a photodiode's simulation (drift-diffusion, with HSE06's gap and carriers and r²SCAN+rVV10's spectrum) predicts that TiNF [P4/nmm] (wavelength: 850, thickness: 1500, diameter: 30, bias: 3, gap: HSE06, bands: hse06) (remark: for evenly absorbed light, since the calculation absorbs none) has a saturation current density J_sat of 2874.9 A/cm². r²SCAN, from the optical spectrum gives Sn4Y9Se10 [Cm, No. 8] a Drude plasma energy ħω_p of 3.49 eV.